amorphous indium gallium oxide with an atomic In:Ga ratio of 1:5, Ga atom (with a share of the trapped electrons; neighbours O at 1.81, 1.89 and 1.91 Å; nearest metal In at 2.48 Å; 2.23 Å from the defect) at an O vacancy holding one H (charge -1; as H on metal; the missing O was bonded to 1 In and 2 Ga; nearest metals In at 1.8 Å, Ga at 2.0 Å, Ga at 2.2 Å, Ga at 3.3 Å and Ga at 3.5 Å) / r²SCAN ΔSCF (remark: not checked against measurements; a learned potential made the glass; metals trap two of the electrons, and in HSE06 such forms are almost never as stable as charge +1; without the cell's charged background, about 0.2 eV higher per unit of positive charge) / ΔEB(Ga 2p) with respect to the pristine-film Ga average: -0.51 eV
low-density amorphous structure of InGaZnO₄ at 5.24 grams per cubic centimetre, nearest metal to an H on metal at an O vacancy holding two H (charge 0) / LAK ΔSCF on r²SCAN geometries (remark: not checked against measurements; a learned potential made the glass; some sites include a lasting rearrangement of the glass) / site-averaged Ga 2p CLS (9 Ga sites, site BE minus mean Ga BE in the defect-free film): 0.16 eV / ΔEB(Ga 2p) relative to the Ga average in the defect-free film (minimum of 9 Ga sites): -0.08 eV / Ga 2p chemical shift with respect to the average Ga 2p binding energy in the defect-free film, highest of 9 sites where that atom is gallium: 0.35 eV / 1-sigma scatter of the Ga 2p core-electron binding energy shift (ΔCEBE) across 9 sites where the atom concerned is gallium: 0.16 eV
amorphous In-Ga oxide (In:Ga = 2:1), Ga atom (with a share of the trapped electrons; neighbours O at 1.80, 1.85 and 1.86 Å; nearest metal In at 2.63 Å; 3.66 Å from the defect) at interstitial H (charge -1; as a hydroxyl; nearest metals In at 2.6 Å, In at 2.6 Å, In at 2.6 Å, Ga at 2.8 Å and In at 2.9 Å) / r²SCAN ΔSCF (remark: not checked against measurements; a learned potential made the glass; it may ionize in a larger cell; metals trap two of the electrons, and in HSE06 such forms are almost never as stable as charge +1; without the cell's charged background, about 0.2 eV higher per unit of positive charge) / ΔEB(Ga 2p) with respect to the pristine-film Ga average: -0.56 eV
amorphous In-Ga-Zn-O (In:Ga:Zn = 5:1:6), Ga atom (neighbours O at 1.83, 1.86 and 1.88 Å; H at 1.57 Å; nearest metal In at 3.05 Å; 1.57 Å from the defect) at an O vacancy with one H 3.2 Å away (charge -1; as H on metal; the missing O was bonded to 1 In, 1 Ga and 1 Zn; the metals nearest to the vacant site are In at 1.7 Å, In at 2.0 Å, In at 2.3 Å, Zn at 2.3 Å and Zn at 3.7 Å) / HSE06 ΔSCF on r²SCAN geometries (remark: not checked against measurements; a learned potential made the glass; the structure isn't a minimum in HSE06; metals trap two of the electrons, and in HSE06 such forms are almost never as stable as charge +1; without the cell's charged background, about 0.2 eV higher per unit of positive charge) / ΔEB(Ga 2p) with respect to the pristine-film Ga average: -0.01 eV
amorphous Ga₂O₃, Ga atom (neighbours O at 1.83, 1.83 and 1.94 Å; H at 1.58 Å; nearest metal Ga at 3.05 Å; 1.58 Å from the defect) at an O vacancy holding one H (charge +1; as H on metal; the missing O was bonded to 3 Ga; nearest metals Ga at 1.9 Å, Ga at 2.2 Å, Ga at 2.6 Å, Ga at 2.7 Å and Ga at 2.9 Å) / LAK ΔSCF on r²SCAN geometries (remark: not checked against measurements; a learned potential made the glass; without the cell's charged background, about 0.2 eV higher per unit of positive charge) / ΔEB(Ga 2p) with respect to the pristine-film Ga average: -0.23 eV
wurtzite GaN [P63mc], Ca on Ga's site next to P on N's site, charge +1, atom: Ga with 3 N at 1.86 to 2.09 Å and 1 P at 2.16 Å, 2.2 Å from the defect / HSE06 ΔSCF on r²SCAN geometries (remark: such values missed their lab check, which had only other elements) / Ga 2p core-level shift relative to the perfect crystal: 1.00 eV
corundum (Al₂O₃), defect pair of a C dopant on an O site and a Ga dopant on an Al site, charge +2, atom: Ga with 5 O at 1.92 to 2.12 Å and 1 C at 1.98 Å, part of the defect / PBEsol ΔSCF on r²SCAN geometries (remark: such values missed their lab check, which had only other elements) / Ga 2p core-level binding energy shift relative to substitutional Ga on the Al site in charge state 0: 0.24 eV
amorphous In-Ga-Zn oxide (In:Ga:Zn = 2:1:1), Ga atom (neighbours O at 1.81, 1.83, 1.83 and 1.86 Å; nearest metal Zn at 2.75 Å), defect-free, quenched sample 8 / LAK ΔSCF on r²SCAN geometries (remark: not checked against measurements; a learned potential made the glass) / ΔEB(Ga 2p) with respect to the pristine-film Ga average: -0.48 eV
amorphous In-Ga oxide (In:Ga = 1:2), Ga atom (neighbours O at 1.85, 1.89 and 1.94 Å; H at 1.56 Å; nearest metal In at 3.02 Å; 1.56 Å from the defect) at an O vacancy holding one H (charge +1; as H on metal; the missing O was bonded to 3 Ga; nearest metals Ga at 1.6 Å, Ga at 2.8 Å, Ga at 2.9 Å, In at 3.1 Å and Ga at 3.5 Å) / LAK ΔSCF on r²SCAN geometries (remark: not checked against measurements; a learned potential made the glass; without the cell's charged background, about 0.2 eV higher per unit of positive charge) / ΔEB(Ga 2p) with respect to the pristine-film Ga average: -0.10 eV
GaN/SiO₂ heterostructure formed on the polar surfaces of GaN, Ga atom (bonded to 2 N at 1.86 to 1.88 Å and 1 O at 1.91 Å; 1.8 Å from the defect's centre; 1.0 Å into the GaN from the interface at the Ga face (0001) of GaN) at an N vacancy (charge +3; 1.3 Å into the GaN from the interface at the Ga face (0001) of GaN) in a stack / HSE06 ΔSCF (remark: atoms' shifts narrowly missed their lab check; one small model of the interface; includes a wider rearrangement of the stack; atoms move off their sites; not converged with the cell's size) / Ga 2p CLS vs. the mean BE in the defect-free GaN interior: 2.59 eV
amorphous Ga-Zn oxide (Ga:Zn = 1:1), Ga atom (neighbours O at 1.82, 1.85 and 1.94 Å; H at 1.63 Å; nearest metal Ga at 2.92 Å; 1.63 Å from the defect) at an O vacancy holding two H (charge 0; as two H on metals; the missing O was bonded to 2 Ga and 1 Zn; nearest metals Ga at 1.8 Å, Zn at 2.0 Å, Zn at 3.0 Å, Zn at 3.1 Å and Ga at 3.2 Å) / r²SCAN ΔSCF (remark: not checked against measurements; a learned potential made the glass; includes a lasting rearrangement of the glass) / ΔEB(Ga 2p) with respect to the pristine-film Ga average: 0.09 eV
zinc-blende GaP, Sc dopant on a Ga site, charge 0, atom: Ga with 4 P at 2.36 Å, 5.4 Å from the defect / HSE06 ΔSCF on r²SCAN geometries (remark: such values missed their lab check, which had only other elements; one k-point can split like atoms by about 0.3 eV) / Ga 2p core-level shift relative to the perfect crystal: 0.01 eV
amorphous In-Ga-Zn oxide (In:Ga:Zn = 2:3:1), Ga atom (with a share of the trapped electrons; neighbours O at 1.87, 1.87 and 1.89 Å; nearest metal Ga at 2.64 Å; 1.59 Å from the defect) at an O vacancy (charge 0; the missing O was bonded to 1 In and 2 Ga; nearest metals Ga at 1.6 Å, Ga at 1.6 Å, In at 2.3 Å, Ga at 3.5 Å and Ga at 3.8 Å) / HSE06 ΔSCF on r²SCAN geometries (remark: not checked against measurements; a learned potential made the glass) / ΔEB(Ga 2p) with respect to the pristine-film Ga average: -0.38 eV
Al₀.₂₅Ga₀.₇₅N coherently grown on (0001)-oriented GaN, Ga atom (bonded to 1 H at 1.67 Å and 3 N at 1.92 to 1.93 Å; bonded to the added H; 0.9 Å into the GaN from the interface at the Ga face (0001) of GaN) at an N vacancy with added H (charge 0; 0.9 Å into the GaN from the interface at the Ga face (0001) of GaN) in a stack / PBEsol ΔSCF on HSE06 geometries (remark: atoms' shifts narrowly missed their lab check; one small model of the interface; the alloy is an ordered stand-in) / Ga 2p CLS vs. the mean BE in the defect-free GaN interior: 0.31 eV / initial-state contribution to the Ga 2p core-level shift relative to the mean line position inside defect-free GaN: 0.54 eV / core-hole screening term in the gallium 2p photoemission shift from the mean line inside the GaN before the defect is introduced: -0.23 eV
amorphous gallium zinc oxide with an atomic Ga:Zn ratio of 5:1, Ga atom (with a share of the trapped electrons; neighbours O at 1.87, 1.94, 1.95 and 2.03 Å; nearest metal Ga at 2.47 Å; 4.9 Å from the defect) at interstitial H (charge -1; as a hydroxyl; nearest metals Ga at 2.3 Å, Zn at 2.4 Å, Ga at 2.6 Å, Ga at 3.1 Å and Zn at 3.2 Å) / HSE06 ΔSCF on r²SCAN geometries (remark: not checked against measurements; a learned potential made the glass; metals trap two of the electrons; without the cell's charged background, about 0.2 eV higher per unit of positive charge) / ΔEB(Ga 2p) with respect to the pristine-film Ga average: -1.02 eV
amorphous In-Ga-Zn-O (In:Ga:Zn = 1:3:6), Ga atom (neighbours O at 1.87, 1.87, 1.94, 2.01 and 2.01 Å; nearest metal Zn at 2.87 Å), quenched sample no. 7, free of defects / r²SCAN ΔSCF (remark: not checked against measurements; a learned potential made the glass) / ΔEB(Ga 2p) with respect to the pristine-film Ga average: -0.22 eV
zinc-blende GaAs, defect pair of a Se dopant on an As site and a Si dopant on an As site, charge 0, atom: Ga with 1 Si at 2.37 Å, 2 As at 2.45 Å and 1 Se at 2.60 Å, 2.4 Å from the defect / PBEsol ΔSCF on r²SCAN geometries (remark: such values missed their lab check, which had only other elements; one k-point can split like atoms by about 0.3 eV) / Ga 2p core-level shift relative to the perfect crystal: -0.04 eV
amorphous In-Ga-Zn oxide (In:Ga:Zn = 1:4:1), Ga atom (neighbours O at 1.77, 1.87 and 1.90 Å; H at 1.74 Å; nearest metal Ga at 3.15 Å; 1.74 Å from the defect) at an O vacancy holding one H (charge +1; as H on metal; the missing O was bonded to 1 In and 2 Ga; nearest metals Ga at 1.8 Å, Ga at 1.9 Å, In at 2.4 Å, Ga at 3.2 Å and Ga at 3.5 Å) / HSE06 ΔSCF on r²SCAN geometries (remark: not checked against measurements; a learned potential made the glass; without the cell's charged background, about 0.2 eV higher per unit of positive charge) / ΔEB(Ga 2p) with respect to the pristine-film Ga average: 0.41 eV
amorphous In-Ga-Zn oxide (In:Ga:Zn = 3:1:2), metal atom (of those within 4 Å) whose 1s level changes most at interstitial H (charge +1) / LAK ΔSCF on r²SCAN geometries (remark: not checked against measurements; a learned potential made the glass; without the cell's charged background, about 0.2 eV higher per unit of positive charge; some sites aren't minima in HSE06; some sites include a lasting rearrangement of the glass) / site-averaged Ga 2p CLS (7 Ga sites, site BE minus mean Ga BE in the defect-free film): -0.01 eV / ΔEB(Ga 2p) relative to the Ga average in the defect-free film (minimum of 7 Ga sites): -0.50 eV / Ga 2p chemical shift with respect to the average Ga 2p binding energy in the defect-free film, highest of 7 sites where that atom is gallium: 0.61 eV / average Ga 2p binding energy shift of the 4 Ga atoms coordinated by 4 O, with respect to the Ga average in the defect-free film: 0.00 eV / average Ga 2p binding energy shift of the 3 Ga atoms coordinated by 5 O, with respect to the Ga average in the defect-free film: -0.03 eV / site-averaged In 3d CLS (11 In sites, site BE minus mean In BE in the defect-free film): 0.15 eV
ordered Hf₀.₅Zr₀.₅O₂ [Pc, no. 7], defect pair of a C dopant on an O site and a Ga dopant on a Hf site, polar orthorhombic phase, Hf and Zr in alternate (001) planes, charge +3, on the O site with 2 Zr at 2.04 to 2.16 Å and 1 Hf at 2.13 Å, atom: Ga with 4 O at 1.83 to 2.16 Å and 1 C at 1.94 Å, part of the defect / HSE06 ΔSCF on r²SCAN geometries (remark: such values missed their lab check, which had only other elements) / Ga 2p core-level binding energy shift relative to substitutional Ga on the Hf site in charge state -1: 0.02 eV
GaN/Si₃N₄ heterostructure formed on the polar surfaces of GaN, Ga atom (bonded to 3 N at 1.92 to 1.93 Å; 2.0 Å from the defect's centre; 5.9 Å into the GaN from the interface at the Ga face (0001) of GaN) at an N vacancy (charge +1; 6.0 Å into the GaN from the interface at the N face (000-1) of GaN) in a stack / PBEsol ΔSCF on HSE06 geometries (remark: atoms' shifts narrowly missed their lab check; one small model of the interface) / Ga 2p CLS vs. the mean BE in the defect-free GaN interior: 0.57 eV / initial-state contribution to the Ga 2p core-level shift relative to the mean line position inside defect-free GaN: 0.97 eV / core-hole screening term in the gallium 2p photoemission shift from the mean line inside the GaN before the defect is introduced: -0.40 eV
a-HfO₂ on a-InGaZn₄O₇, Ga atom (bonded to 4 O at 1.82 to 1.93 Å; 2.8 Å from the defect's centre; 0.8 Å into the amorphous InGaZn4O7 from the interface) at an O vacancy (charge +2; 0.6 Å into the amorphous InGaZn4O7 from the interface) in a stack / PBEsol ΔSCF on HSE06 geometries (remark: atoms' shifts narrowly missed their lab check; one small model of the interface; includes a wider rearrangement of the stack) / XPS binding-energy shift of Ga 2p from the same atom's defect-free value: 0.12 eV / initial-state Ga 2p binding energy shift relative to the same atom in the defect-free structure: 0.16 eV / Ga 2p chemical shift due to final-state effects, relative to the same atom in the defect-free system: -0.04 eV